Computed values

When the band of the rock of CH3 bonded to Si (mixed with the antisymmetric Si-C stretch of CH3 bonded to Si; the 3rd highest in wavenumber of 3 such; 2 modes per cell) at the reacting site after the step Si-H* + SiMe3Cl → Si-SiMe3* + HCl on Si(100)-(2×1), with one H on each dimer atom (1.2 nm² cell) is calculated with r²SCAN+rVV10 (remark: not checked against measurements; the product may have lower forms), the infrared intensity (per cell, field normal to the surface) is 0.1 km/mol.
When CH2CH* decomposition to CH2* and CH* over the Si-terminated (210) facet of HfSi (lattice parameters ordered b < c < a) is calculated with optB88-vdW//rev-vdW-DF2 (remark: the same calculation in rev-vdW-DF2 missed its lab check), the activation barrier from the adsorbed reactant is 1.62 eV.
We ran r²SCAN+rVV10 on an O atom (bonded to S, and to Co of the surface) of intact adsorbed MeSO3H on bare Co(0001) (coverage 1.19 per nm²) (remark: at best metastable, as a reacted form is lower) and found that its bond length O-S is 1.46 Å, its bond length O-Co (to the surface) is 2.10 Å and its height above the adsorbate-free surface's top heavy atom is 2.2 Å.
We ran DLPNO-CCSD(T)/CBS//B3LYP-D4 plus ωB97M-V/SMD solvation on the wet-chemical oxidation of the Ge-H bond of GeH3-H by H2O2 with added HF in aqueous solution (extra explicit H2O: 3, etchant: 1 M and preassociated, oxidation: single-step) (remark: this method missed its lab check; the change with temperature is unreliable; B3LYP-D4 and ωB97M-V disagree, so the saddle may be misplaced; ωB97M-V's barriers for Ge and SiGe are far above those from measured etch rates) and found that its log10 of the Eyring rate per bond in s⁻¹ (80 °C, 1 mol/L of preassociated etchant) is -8.2.
We ran LAK on r²SCAN geometries on an O atom (of a hydroxyl; neighbours Zn at 2.06 Å (which has 4 O), Zn at 2.07 Å (4 O), Zn at 2.12 Å (4 O); H at 0.972 Å; 0.97 Å from the defect) at interstitial H (charge +1; as a hydroxyl; nearest metals Zn at 2.3 Å, Zn at 2.4 Å, Zn at 2.5 Å, Zn at 2.8 Å and In at 3.3 Å) in a-In-Zn-O (cation ratio In:Zn = 1:3) (remark: such values missed their lab check; a learned potential made the glass; includes a lasting rearrangement of the glass) and found that its quadrupole coupling C_Q of ¹⁷O is -5.45 MHz and its field-gradient asymmetry η is 0.77.
We ran r²SCAN on an In atom (bonded to 6 O; to 5 O without the defect; 3.65 Å from the defect) at an O vacancy (charge +2; the missing O was bonded to 1 In and 3 Zn; nearest metals Zn at 1.9 Å, Zn at 2.4 Å, Zn at 2.4 Å, In at 2.6 Å and Zn at 3.1 Å) in amorphous multicomponent oxide with In, Ga and Zn cations in a mole ratio of 2:1:2 (remark: not checked against measurements; a learned potential made the glass; without the cell's charged background, about 0.2 eV higher per unit of positive charge; with the core hole its sign may differ) and found that its initial-state In 1s binding-energy shift (relative to its element's mean in the defect-free film) is 0.16 eV and its initial-state In 1s binding-energy shift (relative to the same atom without the defect) is 0.06 eV.
When the reaction HBr(g) → Br(surface) + 1/2 H2(g) on CoSi2(111) (Si/Co/Si trilayer termination) + 0.9 Br/nm² (adsorbed on the bare surface) (simulation cell with a 1.10 nm² cross-section parallel to the surface) is calculated with RPBE//r²SCAN+rVV10 (remark: not checked against measurements), the mean reaction energy (from zero up to this coverage) is -0.75 eV.
We ran harmonic transition-state theory on rev-vdW-DF2 on the surface reaction MoCl4_ads → MoCl3_ads + Cl_ads on Mo(321) with 7.2 × 10¹⁴ cm⁻² of preadsorbed CO (1.11 nm² of surface per periodic cell) (remark: this method missed its lab check on clean surfaces' barriers; the layer rearranges into a higher form than its reference, and a lower one may exist; only an estimate, as no saddle converged; may be too fast, as any rise to the separated fragments isn't counted; further bonds break past the saddle) and found that its log10 of the forward rate constant in s⁻¹ (200 °C) is 5.8, its log10 of the forward rate constant in s⁻¹ (300 °C) is 7.0, its log10 of the forward rate constant in s⁻¹ (400 °C) is 7.9 and its log10 of the reaction probability per collision from the gas (300 °C, if the layer doesn't block it) is 0.0.
When Ca_La in rhombohedral perovskite lanthanum aluminate (charge-state-specific ground-state geometry) is calculated with HSE (remark: rough, as the host's stress is far from linear; not checked against measurements), the relaxation volume (charge -1, Fermi level at the valence band top) is -1.9 Å³, the relaxation volume (charge -1, Fermi level at the conduction band bottom) is -0.4 Å³, the slope of the formation energy with tensile biaxial strain in the (001) plane (charge -1, Fermi level at the valence band top) is 43 meV/% and the slope of the formation energy with tensile strain under uniaxial stress along [100] (charge -1, Fermi level at the valence band top) is 10 meV/%.
We ran RPBE on r²SCAN geometries on interstitially incorporated La in amorphous TiSi (relaxation started from the biggest holes in the network, averaged over sites) (remark: not checked against measurements; a learned potential made the glass) and found that its solution energy (against bulk La) is 0.82 eV.
We ran r²SCAN with semicore states on an O atom (bonded to 1 In and 3 Ga at 1.93 to 2.26 Å) in a-In-Ga-O (cation ratio In:Ga = 1:5) (quenched structure 4, no defects) (remark: such values missed their lab check; a learned potential made the glass) and found that its quadrupole coupling C_Q of ¹⁷O is -1.48 MHz.
We ran LAK ΔSCF on r²SCAN geometries on an O atom (neighbours Ga at 1.84 Å (which has 4 O), Zn at 2.00 Å (4 O), Zn at 2.05 Å (4 O), In at 2.37 Å (4 O); 2.57 Å from the defect) at an O vacancy with one H 3.0 Å away (charge -1; as H on metal; the missing O was bonded to 1 In and 2 Zn; the metals nearest to the vacant site are In at 1.5 Å, Zn at 1.7 Å, Zn at 2.6 Å, Ga at 3.1 Å and Zn at 3.1 Å) in amorphous multicomponent oxide with In, Ga and Zn cations in a mole ratio of 1:1:4 (remark: not checked against measurements; a learned potential made the glass; metals trap two of the electrons, and in HSE06 such forms are almost never as stable as charge +1; without the cell's charged background, about 0.2 eV higher per unit of positive charge) and found that its core-level O 1s binding-energy shift (relative to its element's mean in the defect-free film) is 0.18 eV.